Calculated properties

Calculations on Sb substituting for Te in Ge4SSe2Te in Pm (1 in 4) with r2SCAN+rVV10 yield a cell length a of 4.508 angstrom, a b of 3.819 angstrom, a c lattice constant of 11.20 angstrom, an average of the 3 shortest interatomic distances from the doping site of 2.712 angstrom and a relative change in mean atomic volume of -0.751 %.